Relaxed structures from a DFT study of these cases:
- H2 adsorbed on amorphous Ta2O5 with 4.7 OH per nm², carrying the product of O-H* + MoCp2H2 → O-MoH(C5H5)2* + H2
- the reaction MoH(C5H5)2* + H2 → MoH2(C5H5)2* + H* (with that H on an atom that held the fragment, and then MoC10H12 leaves to the gas) on amorphous Ta2O5 with 4.7 OH per nm², carrying the product of O-H* + MoCp2H2 → O-MoH(C5H5)2* + H2
- the reaction MoH(C5H5)2* + H2 → MoH2(C5H5)* + CpH on amorphous Ta2O5 with 4.7 OH per nm², carrying the product of O-H* + MoCp2H2 → O-MoH(C5H5)2* + H2

They can include metastable forms and reference structures, such as a clean host or a free molecule. Learned potentials proposed many of the starting structures, and made any amorphous part.

A slab (C10H22MoO66Ta24), relaxed in r2SCAN+rVV10 with the first 49 atoms held:
123
Lattice="11.1278 0 0 -0.443 11.4116 0 0 0 30" pbc="T T F"
H 3.724 9.519 6
H 2.882 7.387 6.176
O 2.842 9.295 6.318
O 2.924 6.495 6.567
H 0.595 9.244 6.573
H 1.854 0.684 7.546
O 0.745 9.534 7.479
H 6.773 5.905 7.679
O 9.882 7.999 7.74
O 7.698 6.181 7.752
O 4.599 10.291 7.785
O 2.536 0.328 8.125
O 4.84 5.154 8.054
Ta 2.679 9.712 8.248
Ta 3.183 6.081 8.387
O 7.596 0.341 8.471
O 9.711 10.951 8.577
H 5.228 4.593 8.747
O 1.61 5.16 8.701
O 10.525 2.332 8.774
O 10.202 5.142 8.752
Ta 9.133 6.652 8.841
O 3.209 7.957 8.753
Ta 5.841 0.005 9.033
O 1.934 2.64 8.963
Ta 10.502 9.309 9.037
O 4.866 1.625 9.154
Ta 9.224 1.087 9.33
Ta 0.371 3.85 9.551
O 7.918 2.576 9.663
O 1.227 9.525 9.707
Ta 3.028 1.444 9.814
O 8.508 8.423 9.819
O 3.427 10.754 9.916
O -0.254 7.551 10.129
O 3.652 5.793 10.381
O 8.093 5.995 10.474
O 5.946 4.169 10.618
O 5.814 10.594 10.649
Ta 7.89 4.029 10.814
O 9.86 3.814 10.904
O 9.649 0.663 11.041
O 5.704 8.032 10.97
O 10.435 9.963 11.014
O 1.763 1.004 11.234
O 3.557 2.826 11.165
O 1.224 3.877 11.188
Ta 7.494 7.897 11.373
O 2.809 8.551 11.393
Ta 0.81 8.432 11.543
Ta 4.328 4.615 11.55
Ta 4.379 9.509 11.612
Ta 0.234 -0.001 12.213
O 1.224 6.768 12.419
O 7.698 9.415 12.464
O 3.76 11.194 12.516
O -0.049 2.036 12.564
O 8.006 3.503 12.586
Ta 1.948 2.72 12.715
O 10.201 8.1 12.702
O 0.993 9.987 12.722
O 5.359 5.565 12.856
Ta 10.019 3.583 13.002
O 2.924 4.593 12.958
O 9.963 5.424 12.994
O 7.703 6.824 12.989
O 4.821 8.99 13.346
O 3.562 2.268 13.676
O 9.697 11.115 13.691
O 1.61 0.867 13.771
O 0.795 3.922 13.85
Ta 1.739 5.83 14.018
Ta 3.452 0.357 14.079
Ta 9.648 7.018 14.067
O 3.073 7.133 14.244
Ta 8.19 10.168 14.151
O 6.695 11.319 14.234
Ta 6.473 5.952 14.313
O 9.401 3.196 14.783
O 0.138 6.661 14.921
O 8.661 8.501 14.956
O 2.894 10.046 15.011
Ta 4.005 8.519 15.148
O 6.273 4.303 15.213
O 8.324 5.721 15.154
O 5.68 7.261 15.281
O 4.788 0.787 15.473
O 2.314 5.274 15.841
Ta 8.037 3.835 15.93
Ta 6.516 0.385 16.04
O 5.401 9.706 16.143
O 7.978 10.76 16.166
O 7.304 2.066 16.252
H 1.803 4.597 16.293
H 6.106 9.13 16.459
H 2.991 6.877 16.752
H 7.641 7.568 16.828
O 3.369 7.778 16.796
H 8.372 10.321 16.924
H 6.589 5.468 17.376
O 8.68 4.175 17.601
H 9.923 6.505 17.629
H 5.209 3.492 17.704
C 7.89 7.349 17.853
O 6.351 0.162 17.965
C 9.124 6.816 18.285
H 5.438 10.81 18.308
C 5.67 3.738 18.65
H 7.252 2.201 18.824
Mo 7.382 5.293 18.83
C 7.046 7.512 18.994
H 6.051 7.928 18.99
C 6.731 3.034 19.269
H 4.479 5.509 19.333
C 5.3 4.831 19.5
C 9.087 6.619 19.683
C 7.798 7.069 20.131
H 9.891 6.248 20.298
C 7.066 3.666 20.478
C 6.166 4.777 20.638
H 7.834 3.356 21.167
H 7.481 7.127 21.158
H 6.106 5.414 21.503

A slab (C10H24MoO66Ta24), relaxed in r2SCAN+rVV10 with the first 49 atoms held:
125
Lattice="11.1278 0 0 -0.443 11.4116 0 0 0 30" pbc="T T F"
H 3.724 9.519 6
H 2.882 7.387 6.176
O 2.842 9.295 6.318
O 2.924 6.495 6.567
H 0.595 9.244 6.573
H 1.854 0.684 7.546
O 0.745 9.534 7.479
H 6.773 5.905 7.679
O 9.882 7.999 7.74
O 7.698 6.181 7.752
O 4.599 10.291 7.785
O 2.536 0.328 8.125
O 4.84 5.154 8.054
Ta 2.679 9.712 8.248
Ta 3.183 6.081 8.387
O 7.596 0.341 8.471
O 9.711 10.951 8.577
H 5.228 4.593 8.747
O 1.61 5.16 8.701
O 10.525 2.332 8.774
O 10.202 5.142 8.752
Ta 9.133 6.652 8.841
O 3.209 7.957 8.753
Ta 5.841 0.005 9.033
O 1.934 2.64 8.963
Ta 10.502 9.309 9.037
O 4.866 1.625 9.154
Ta 9.224 1.087 9.33
Ta 0.371 3.85 9.551
O 7.918 2.576 9.663
O 1.227 9.525 9.707
Ta 3.028 1.444 9.814
O 8.508 8.423 9.819
O 3.427 10.754 9.916
O -0.254 7.551 10.129
O 3.652 5.793 10.381
O 8.093 5.995 10.474
O 5.946 4.169 10.618
O 5.814 10.594 10.649
Ta 7.89 4.029 10.814
O 9.86 3.814 10.904
O 9.649 0.663 11.041
O 5.704 8.032 10.97
O 10.435 9.963 11.014
O 1.763 1.004 11.234
O 3.557 2.826 11.165
O 1.224 3.877 11.188
Ta 7.494 7.897 11.373
O 2.809 8.551 11.393
Ta 4.327 4.613 11.548
Ta 0.811 8.434 11.543
Ta 4.378 9.511 11.611
Ta 0.227 0.003 12.215
O 1.23 6.765 12.416
O 7.707 9.41 12.462
O 3.75 11.192 12.51
O -0.056 2.042 12.56
O 8.003 3.511 12.596
Ta 1.943 2.72 12.712
O 10.216 8.1 12.713
O 0.995 9.993 12.718
O 5.361 5.557 12.858
Ta 10.015 3.584 13.021
O 2.926 4.592 12.954
O 9.971 5.426 12.984
O 7.707 6.825 12.985
O 4.817 8.999 13.351
O 3.552 2.259 13.674
O 9.69 11.117 13.692
O 1.592 0.87 13.77
O 0.801 3.923 13.853
Ta 1.735 5.825 14.012
Ta 3.432 0.348 14.071
Ta 9.655 7.009 14.068
O 3.057 7.148 14.243
Ta 8.19 10.155 14.156
O 6.672 11.272 14.224
Ta 6.473 5.97 14.307
O 9.433 3.221 14.808
O 0.141 6.642 14.931
O 8.665 8.487 14.953
O 2.867 10.041 15.012
O 8.313 5.716 15.138
Ta 3.991 8.525 15.144
O 6.242 4.337 15.254
O 5.679 7.283 15.261
O 4.771 0.772 15.458
O 2.371 5.267 15.82
Ta 7.991 3.825 15.907
Ta 6.495 0.362 16.026
O 7.3 2.04 16.162
O 5.361 9.711 16.182
O 7.954 10.736 16.169
H 1.923 4.546 16.271
H 6.051 9.141 16.541
H 3.02 6.852 16.733
H 7.421 7.584 16.793
O 3.395 7.753 16.803
H 8.343 10.291 16.927
H 4.855 4.788 17.211
H 9.748 6.505 17.492
O 8.391 4.248 17.615
C 7.745 7.409 17.804
O 6.333 0.232 17.959
H 6.204 2.682 18.246
C 5.227 4.694 18.219
H 1.13 5.908 18.186
C 9.007 6.887 18.178
H 5.39 10.924 18.351
C 5.879 3.562 18.78
H 0.93 5.469 18.752
Mo 7.272 5.468 18.966
C 7.035 7.683 19.022
H 6.065 8.146 19.088
H 4.53 6.569 19.196
C 5.061 5.636 19.286
C 9.093 6.816 19.582
H 8.272 4.673 20.042
C 6.128 3.789 20.147
H 9.933 6.448 20.145
C 7.865 7.302 20.127
C 5.634 5.084 20.478
H 6.618 3.104 20.819
H 7.645 7.427 21.174
H 5.64 5.53 21.459

A slab (C10H24MoO66Ta24), relaxed in r2SCAN+rVV10 with the first 49 atoms held:
125
Lattice="11.1278 0 0 -0.443 11.4116 0 0 0 30" pbc="T T F"
H 3.724 9.519 6
H 2.882 7.387 6.176
O 2.842 9.295 6.318
O 2.924 6.495 6.567
H 0.595 9.244 6.573
H 1.854 0.684 7.546
O 0.745 9.534 7.479
H 6.773 5.905 7.679
O 9.882 7.999 7.74
O 7.698 6.181 7.752
O 4.599 10.291 7.785
O 2.536 0.328 8.125
O 4.84 5.154 8.054
Ta 2.679 9.712 8.248
Ta 3.183 6.081 8.387
O 7.596 0.341 8.471
O 9.711 10.951 8.577
H 5.228 4.593 8.747
O 1.61 5.16 8.701
O 10.525 2.332 8.774
O 10.202 5.142 8.752
Ta 9.133 6.652 8.841
O 3.209 7.957 8.753
Ta 5.841 0.005 9.033
O 1.934 2.64 8.963
Ta 10.502 9.309 9.037
O 4.866 1.625 9.154
Ta 9.224 1.087 9.33
Ta 0.371 3.85 9.551
O 7.918 2.576 9.663
O 1.227 9.525 9.707
Ta 3.028 1.444 9.814
O 8.508 8.423 9.819
O 3.427 10.754 9.916
O -0.254 7.551 10.129
O 3.652 5.793 10.381
O 8.093 5.995 10.474
O 5.946 4.169 10.618
O 5.814 10.594 10.649
Ta 7.89 4.029 10.814
O 9.86 3.814 10.904
O 9.649 0.663 11.041
O 5.704 8.032 10.97
O 10.435 9.963 11.014
O 1.763 1.004 11.234
O 3.557 2.826 11.165
O 1.224 3.877 11.188
Ta 7.494 7.897 11.373
O 2.809 8.551 11.393
Ta 4.327 4.613 11.549
Ta 0.811 8.435 11.543
Ta 4.378 9.509 11.612
Ta 0.226 0.003 12.215
O 1.23 6.768 12.42
O 7.707 9.412 12.46
O 3.749 11.19 12.51
O -0.055 2.041 12.558
O 8.004 3.511 12.595
Ta 1.944 2.719 12.712
O 10.213 8.101 12.709
O 0.995 9.993 12.718
O 5.361 5.556 12.862
Ta 10.018 3.584 13.017
O 2.927 4.59 12.957
O 9.97 5.427 12.981
O 7.704 6.825 12.985
O 4.816 8.995 13.351
O 3.552 2.256 13.673
O 9.688 11.118 13.691
O 1.59 0.869 13.77
O 0.801 3.923 13.851
Ta 1.736 5.824 14.015
Ta 3.429 0.344 14.071
Ta 9.653 7.01 14.065
O 3.068 7.137 14.245
Ta 8.189 10.155 14.155
O 6.666 11.268 14.22
Ta 6.472 5.973 14.312
O 9.435 3.217 14.803
O 0.139 6.644 14.927
O 8.662 8.487 14.95
O 2.868 10.037 15.01
O 8.314 5.713 15.135
Ta 3.991 8.521 15.148
O 6.241 4.341 15.261
O 5.683 7.285 15.273
O 4.766 0.769 15.459
O 2.349 5.273 15.832
Ta 7.993 3.821 15.901
Ta 6.492 0.361 16.021
O 7.297 2.038 16.153
O 5.359 9.71 16.187
O 7.951 10.738 16.165
H 1.876 4.57 16.287
H 6.056 9.139 16.53
H 2.984 6.867 16.743
H 7.503 7.604 16.814
O 3.38 7.759 16.802
H 8.351 10.316 16.93
H 4.864 4.895 17.232
H 9.811 6.466 17.477
O 8.407 4.236 17.607
C 7.831 7.407 17.821
O 6.335 0.238 17.959
H 6.163 2.728 18.196
C 5.248 4.766 18.233
C 9.084 6.854 18.176
H 5.383 10.933 18.344
C 5.873 3.604 18.756
Mo 7.324 5.467 18.972
C 7.141 7.685 19.048
H 6.187 8.178 19.131
H 8.232 10.909 19.086
C 5.125 5.688 19.324
H 4.618 6.636 19.265
H 8.797 10.457 19.27
C 9.183 6.765 19.578
H 8.311 4.64 20.035
C 6.152 3.792 20.124
H 10.02 6.37 20.129
C 7.973 7.274 20.141
C 5.7 5.093 20.494
H 6.632 3.076 20.771
H 7.767 7.397 21.192
H 5.73 5.513 21.486

A slab (C10H22MoO66Ta24), relaxed in r2SCAN+rVV10 with the first 49 atoms held:
123
Lattice="11.1278 0 0 -0.443 11.4116 0 0 0 30" pbc="T T F"
H 3.724 9.519 6
H 2.882 7.387 6.176
O 2.842 9.295 6.318
O 2.924 6.495 6.567
H 0.595 9.244 6.573
H 1.854 0.684 7.546
O 0.745 9.534 7.479
H 6.773 5.905 7.679
O 9.882 7.999 7.74
O 7.698 6.181 7.752
O 4.599 10.291 7.785
O 2.536 0.328 8.125
O 4.84 5.154 8.054
Ta 2.679 9.712 8.248
Ta 3.183 6.081 8.387
O 7.596 0.341 8.471
O 9.711 10.951 8.577
H 5.228 4.593 8.747
O 1.61 5.16 8.701
O 10.525 2.332 8.774
O 10.202 5.142 8.752
Ta 9.133 6.652 8.841
O 3.209 7.957 8.753
Ta 5.841 0.005 9.033
O 1.934 2.64 8.963
Ta 10.502 9.309 9.037
O 4.866 1.625 9.154
Ta 9.224 1.087 9.33
Ta 0.371 3.85 9.551
O 7.918 2.576 9.663
O 1.227 9.525 9.707
Ta 3.028 1.444 9.814
O 8.508 8.423 9.819
O 3.427 10.754 9.916
O -0.254 7.551 10.129
O 3.652 5.793 10.381
O 8.093 5.995 10.474
O 5.946 4.169 10.618
O 5.814 10.594 10.649
Ta 7.89 4.029 10.814
O 9.86 3.814 10.904
O 9.649 0.663 11.041
O 5.704 8.032 10.97
O 10.435 9.963 11.014
O 1.763 1.004 11.234
O 3.557 2.826 11.165
O 1.224 3.877 11.188
Ta 7.494 7.897 11.373
O 2.809 8.551 11.393
Ta 0.811 8.433 11.543
Ta 4.33 4.616 11.551
Ta 4.378 9.509 11.613
Ta 0.228 0.001 12.214
O 1.227 6.767 12.419
O 7.705 9.414 12.461
O 3.751 11.192 12.512
O -0.053 2.039 12.557
O 8.006 3.507 12.591
Ta 1.945 2.718 12.713
O 10.209 8.1 12.707
O 0.994 9.991 12.72
O 5.362 5.563 12.861
Ta 10.019 3.582 13.009
O 2.926 4.588 12.958
O 9.971 5.425 12.983
O 7.704 6.827 12.986
O 4.813 8.994 13.35
O 3.553 2.257 13.676
O 9.688 11.117 13.69
O 1.593 0.867 13.771
O 0.798 3.92 13.851
Ta 1.739 5.825 14.014
Ta 3.432 0.344 14.073
Ta 9.654 7.009 14.064
O 3.073 7.129 14.242
Ta 8.188 10.159 14.153
O 6.669 11.276 14.23
Ta 6.473 5.972 14.316
O 9.418 3.199 14.791
O 0.14 6.65 14.925
O 8.662 8.492 14.954
O 2.873 10.037 15.011
O 8.323 5.71 15.133
O 6.249 4.328 15.236
Ta 3.993 8.517 15.151
O 5.682 7.286 15.274
O 4.766 0.77 15.466
O 2.333 5.265 15.835
Ta 8.005 3.822 15.901
Ta 6.493 0.367 16.031
O 7.284 2.05 16.186
O 5.374 9.702 16.175
O 7.963 10.758 16.166
H 1.842 4.568 16.279
H 6.074 9.114 16.483
H 2.976 6.861 16.74
O 3.359 7.759 16.794
H 8.392 10.382 16.938
H 8.092 7.813 16.974
H 6.704 5.901 17.348
H 4.92 4.265 17.462
O 8.511 4.19 17.602
H 10.093 6.256 17.704
O 6.339 0.206 17.965
C 8.271 7.472 17.983
H 5.389 10.888 18.329
C 5.364 4.349 18.443
C 9.361 6.671 18.381
H 6.578 2.493 18.596
Mo 7.357 5.488 18.817
C 6.215 3.399 19.059
C 7.459 7.716 19.131
H 4.54 6.291 19.186
H 6.571 8.327 19.163
C 5.186 5.443 19.351
C 9.263 6.386 19.764
C 8.083 7.053 20.237
C 6.605 3.873 20.326
H 9.97 5.824 20.352
C 5.953 5.139 20.521
H 7.246 3.361 21.025
H 7.762 7.099 21.264
H 5.98 5.725 21.424

A slab (C10H22MoO66Ta24), relaxed in r2SCAN+rVV10 with the first 49 atoms held:
123
Lattice="11.1278 0 0 -0.443 11.4116 0 0 0 30" pbc="T T F"
H 3.724 9.519 6
H 2.882 7.387 6.176
O 2.842 9.295 6.318
O 2.924 6.495 6.567
H 0.595 9.244 6.573
H 1.854 0.684 7.546
O 0.745 9.534 7.479
H 6.773 5.905 7.679
O 9.882 7.999 7.74
O 7.698 6.181 7.752
O 4.599 10.291 7.785
O 2.536 0.328 8.125
O 4.84 5.154 8.054
Ta 2.679 9.712 8.248
Ta 3.183 6.081 8.387
O 7.596 0.341 8.471
O 9.711 10.951 8.577
H 5.228 4.593 8.747
O 1.61 5.16 8.701
O 10.525 2.332 8.774
O 10.202 5.142 8.752
Ta 9.133 6.652 8.841
O 3.209 7.957 8.753
Ta 5.841 0.005 9.033
O 1.934 2.64 8.963
Ta 10.502 9.309 9.037
O 4.866 1.625 9.154
Ta 9.224 1.087 9.33
Ta 0.371 3.85 9.551
O 7.918 2.576 9.663
O 1.227 9.525 9.707
Ta 3.028 1.444 9.814
O 8.508 8.423 9.819
O 3.427 10.754 9.916
O -0.254 7.551 10.129
O 3.652 5.793 10.381
O 8.093 5.995 10.474
O 5.946 4.169 10.618
O 5.814 10.594 10.649
Ta 7.89 4.029 10.814
O 9.86 3.814 10.904
O 9.649 0.663 11.041
O 5.704 8.032 10.97
O 10.435 9.963 11.014
O 1.763 1.004 11.234
O 3.557 2.826 11.165
O 1.224 3.877 11.188
Ta 7.494 7.897 11.373
O 2.809 8.551 11.393
Ta 0.818 8.426 11.54
Ta 4.332 4.609 11.551
Ta 4.375 9.522 11.605
Ta -0.21 11.407 12.213
O 1.228 6.727 12.355
O 7.724 9.414 12.457
O 3.749 11.222 12.494
O -0.056 2.033 12.551
O 7.998 3.512 12.588
Ta 1.933 2.724 12.711
O 10.248 8.1 12.745
O 1.007 9.994 12.712
O 2.918 4.602 12.946
O 5.388 5.47 12.913
Ta 10.024 3.589 12.992
O 9.957 5.435 12.982
O 7.704 6.839 13.003
O 4.825 9.042 13.34
O 3.538 2.295 13.705
O 9.707 11.111 13.698
O 1.598 0.88 13.771
O 0.779 3.928 13.825
Ta 1.743 5.851 13.985
Ta 3.447 0.371 14.065
Ta 9.656 7.005 14.085
O 2.99 7.269 14.151
Ta 8.202 10.154 14.155
O 6.7 11.294 14.225
Ta 6.483 5.964 14.356
O 9.412 3.17 14.759
O 0.168 6.605 14.936
O 8.668 8.488 14.966
O 2.859 10.091 15.028
O 8.347 5.695 15.139
Ta 3.965 8.555 15.122
O 5.637 7.292 15.234
O 4.794 0.791 15.442
O 6.255 4.411 15.433
O 2.501 5.208 15.7
H 3.17 4.518 15.766
Ta 8.043 3.797 15.925
Ta 6.507 0.363 16.026
O 5.387 9.709 16.135
O 7.29 2.048 16.199
O 7.984 10.762 16.166
H 0.285 2.177 16.252
H -0.103 4.805 16.443
H 6.075 9.104 16.439
H 3.036 6.841 16.707
O 3.34 7.767 16.746
H 8.379 10.321 16.92
C 0.465 2.776 17.131
C 0.294 4.173 17.221
O 8.63 4.172 17.586
H 9.555 1.865 17.791
O 6.32 0.156 17.955
H 5.393 10.805 18.28
C 0.936 2.308 18.399
C 0.618 4.612 18.52
H 1.237 1.299 18.63
Mo 10.007 3.112 18.809
H 0.613 5.634 18.862
H 7.821 1.022 19.281
C 1.041 3.453 19.254
H 7.088 3.543 19.551
C 8.377 1.772 19.823
C 7.964 3.108 20.004
H 1.442 3.455 20.253
H 10.208 0.701 20.538
C 9.648 1.619 20.454
C 8.944 3.822 20.733
C 9.992 2.886 21.03
H 8.886 4.852 21.046
H 10.853 3.088 21.643

A slab (C10H24MoO66Ta24), relaxed in r2SCAN+rVV10 with the first 49 atoms held:
125
Lattice="11.1278 0 0 -0.443 11.4116 0 0 0 30" pbc="T T F"
H 3.724 9.519 6
H 2.882 7.387 6.176
O 2.842 9.295 6.318
O 2.924 6.495 6.567
H 0.595 9.244 6.573
H 1.854 0.684 7.546
O 0.745 9.534 7.479
H 6.773 5.905 7.679
O 9.882 7.999 7.74
O 7.698 6.181 7.752
O 4.599 10.291 7.785
O 2.536 0.328 8.125
O 4.84 5.154 8.054
Ta 2.679 9.712 8.248
Ta 3.183 6.081 8.387
O 7.596 0.341 8.471
O 9.711 10.951 8.577
H 5.228 4.593 8.747
O 1.61 5.16 8.701
O 10.525 2.332 8.774
O 10.202 5.142 8.752
Ta 9.133 6.652 8.841
O 3.209 7.957 8.753
Ta 5.841 0.005 9.033
O 1.934 2.64 8.963
Ta 10.502 9.309 9.037
O 4.866 1.625 9.154
Ta 9.224 1.087 9.33
Ta 0.371 3.85 9.551
O 7.918 2.576 9.663
O 1.227 9.525 9.707
Ta 3.028 1.444 9.814
O 8.508 8.423 9.819
O 3.427 10.754 9.916
O -0.254 7.551 10.129
O 3.652 5.793 10.381
O 8.093 5.995 10.474
O 5.946 4.169 10.618
O 5.814 10.594 10.649
Ta 7.89 4.029 10.814
O 9.86 3.814 10.904
O 9.649 0.663 11.041
O 5.704 8.032 10.97
O 10.435 9.963 11.014
O 1.763 1.004 11.234
O 3.557 2.826 11.165
O 1.224 3.877 11.188
Ta 7.494 7.897 11.373
O 2.809 8.551 11.393
Ta 0.81 8.433 11.543
Ta 4.329 4.616 11.551
Ta 4.378 9.51 11.611
Ta 0.227 0.001 12.215
O 1.229 6.767 12.42
O 7.705 9.414 12.462
O 3.752 11.19 12.512
O -0.052 2.039 12.557
O 8.006 3.507 12.591
Ta 1.946 2.718 12.712
O 10.208 8.099 12.705
O 0.993 9.99 12.721
O 5.363 5.56 12.862
Ta 10.019 3.581 13.009
O 2.926 4.589 12.957
O 9.973 5.424 12.983
O 7.704 6.826 12.986
O 4.815 8.993 13.348
O 3.555 2.257 13.675
O 9.686 11.118 13.69
O 1.594 0.867 13.771
O 0.799 3.919 13.852
Ta 1.736 5.823 14.015
Ta 3.435 0.345 14.074
Ta 9.652 7.008 14.063
O 3.072 7.127 14.245
Ta 8.185 10.159 14.155
O 6.666 11.273 14.234
Ta 6.473 5.97 14.318
O 9.419 3.195 14.79
O 0.139 6.649 14.925
O 8.662 8.491 14.953
O 2.874 10.036 15.007
O 8.324 5.707 15.13
Ta 3.995 8.517 15.144
O 6.248 4.33 15.244
O 5.681 7.285 15.273
O 4.765 0.769 15.469
O 2.332 5.267 15.837
Ta 8.006 3.819 15.901
Ta 6.491 0.365 16.038
O 7.285 2.048 16.186
O 5.37 9.699 16.177
O 7.962 10.757 16.169
H 1.843 4.567 16.28
H 6.066 9.112 16.495
H 2.977 6.868 16.744
O 3.363 7.765 16.796
H 8.392 10.383 16.941
H 8.156 7.821 16.981
H 6.733 5.933 17.358
H 4.914 4.338 17.478
O 8.514 4.19 17.599
H 10.134 6.228 17.701
O 6.334 0.203 17.968
C 8.334 7.475 17.988
H 5.385 10.886 18.338
C 9.411 6.652 18.38
C 5.369 4.406 18.456
H 6.548 2.526 18.584
Mo 7.387 5.504 18.822
H 4.028 9.063 18.771
C 6.207 3.436 19.056
C 7.53 7.731 19.14
H 4.588 6.358 19.222
H 6.653 8.358 19.177
C 5.22 5.496 19.373
H 4.199 9.386 19.424
C 9.313 6.366 19.763
C 8.146 7.053 20.242
C 6.618 3.892 20.323
H 10.011 5.79 20.348
C 5.992 5.169 20.534
H 7.254 3.361 21.013
H 7.829 7.103 21.27
H 6.039 5.747 21.441

A slab (C10H24MoO66Ta24), relaxed in r2SCAN+rVV10 with the first 49 atoms held:
125
Lattice="11.1278 0 0 -0.443 11.4116 0 0 0 30" pbc="T T F"
H 3.724 9.519 6
H 2.882 7.387 6.176
O 2.842 9.295 6.318
O 2.924 6.495 6.567
H 0.595 9.244 6.573
H 1.854 0.684 7.546
O 0.745 9.534 7.479
H 6.773 5.905 7.679
O 9.882 7.999 7.74
O 7.698 6.181 7.752
O 4.599 10.291 7.785
O 2.536 0.328 8.125
O 4.84 5.154 8.054
Ta 2.679 9.712 8.248
Ta 3.183 6.081 8.387
O 7.596 0.341 8.471
O 9.711 10.951 8.577
H 5.228 4.593 8.747
O 1.61 5.16 8.701
O 10.525 2.332 8.774
O 10.202 5.142 8.752
Ta 9.133 6.652 8.841
O 3.209 7.957 8.753
Ta 5.841 0.005 9.033
O 1.934 2.64 8.963
Ta 10.502 9.309 9.037
O 4.866 1.625 9.154
Ta 9.224 1.087 9.33
Ta 0.371 3.85 9.551
O 7.918 2.576 9.663
O 1.227 9.525 9.707
Ta 3.028 1.444 9.814
O 8.508 8.423 9.819
O 3.427 10.754 9.916
O -0.254 7.551 10.129
O 3.652 5.793 10.381
O 8.093 5.995 10.474
O 5.946 4.169 10.618
O 5.814 10.594 10.649
Ta 7.89 4.029 10.814
O 9.86 3.814 10.904
O 9.649 0.663 11.041
O 5.704 8.032 10.97
O 10.435 9.963 11.014
O 1.763 1.004 11.234
O 3.557 2.826 11.165
O 1.224 3.877 11.188
Ta 7.494 7.897 11.373
O 2.809 8.551 11.393
Ta 0.811 8.434 11.543
Ta 4.33 4.616 11.551
Ta 4.378 9.509 11.613
Ta 0.226 0.001 12.215
O 1.228 6.766 12.418
O 7.707 9.414 12.461
O 3.749 11.191 12.511
O -0.053 2.039 12.556
O 8.005 3.509 12.592
Ta 1.946 2.717 12.712
O 10.21 8.101 12.708
O 0.994 9.992 12.72
O 5.363 5.559 12.863
Ta 10.021 3.583 13.009
O 2.927 4.588 12.958
O 9.973 5.426 12.979
O 7.704 6.828 12.986
O 4.812 8.995 13.35
O 3.552 2.255 13.676
O 9.686 11.118 13.69
O 1.591 0.867 13.771
O 0.799 3.92 13.85
Ta 1.74 5.825 14.011
Ta 3.43 0.342 14.072
Ta 9.655 7.006 14.063
O 3.073 7.13 14.237
Ta 8.187 10.156 14.155
O 6.663 11.264 14.232
Ta 6.473 5.975 14.317
O 9.423 3.198 14.79
O 0.14 6.646 14.926
O 8.663 8.489 14.955
O 2.87 10.037 15.012
O 8.324 5.705 15.124
O 6.243 4.337 15.249
Ta 3.99 8.517 15.151
O 5.68 7.289 15.272
O 4.763 0.767 15.466
O 2.34 5.27 15.833
Ta 7.999 3.817 15.893
Ta 6.488 0.363 16.032
O 7.284 2.044 16.173
O 5.369 9.7 16.183
O 7.961 10.758 16.168
H 1.844 4.587 16.293
H 6.068 9.11 16.49
H 2.974 6.853 16.732
O 3.354 7.753 16.79
H 8.403 10.402 16.943
H 8.28 7.869 17.014
H 4.861 4.562 17.434
H 6.782 6.033 17.351
O 8.479 4.2 17.595
H 10.173 6.161 17.701
O 6.33 0.218 17.967
C 8.443 7.496 18.015
H 5.371 10.908 18.334
C 5.318 4.582 18.413
C 9.474 6.61 18.39
H 6.402 2.641 18.497
Mo 7.399 5.556 18.816
H 1.651 6.055 18.879
C 6.104 3.555 18.989
H 1.962 5.424 19.122
H 4.64 6.55 19.222
C 7.654 7.769 19.173
H 6.813 8.443 19.224
C 5.228 5.656 19.355
C 9.363 6.302 19.769
C 6.536 3.957 20.269
H 10.032 5.682 20.34
C 8.233 7.039 20.261
C 5.977 5.259 20.511
H 7.139 3.375 20.946
H 7.919 7.085 21.29
H 6.052 5.811 21.432
